cubic RaPo (100) (Fm-3m, No. 225) was studied in the study of adsorption in HSE06 (starting from r2SCAN+rVV10's structures), where its hybrid-DFT (HSE06) adsorption energy for *S equals 0.45 eV.
rhombohedral ordered Ba0.75Sr0.25Te0.5Se0.5 (01-18) (R-3m, No. 166) was studied in the study of adsorption in HSE06 (starting from r2SCAN+rVV10's structures), where its hybrid-DFT (HSE06) adsorption energy for *S equals 0.32 eV.
Within the study of adsorption in HSE06 (starting from r2SCAN's structures), orthorhombic Ni3Sn2Sb (001) (Immm, No. 71) is found to have a hybrid-DFT (HSE06) adsorption energy for *S of -0.96 eV.
Within the study of adsorption in HSE06 (starting from r2SCAN+rVV10's structures), the (010) surface of ZnIn2SnN4 (Pmn21) is found to have a hybrid-DFT (HSE06) adsorption energy for *S of -0.39 eV.
orthorhombic Ge2Si (001) (Imma, No. 74) was studied in the study of adsorption in HSE06 (starting from r2SCAN's structures), where its hybrid-DFT (HSE06) adsorption energy for *S equals -0.67 eV.
Within the study of adsorption in HSE06 (starting from r2SCAN's structures), hexagonal PtIn (0001) (P6/mmm, No. 191) (slab: large) (remark: on one of two sides that nearly tie) is found to have a hybrid-DFT (HSE06) adsorption energy for *S of -0.78 eV and a difference in adsorption energies (H minus S) at the HSE06 level of 0.14 eV.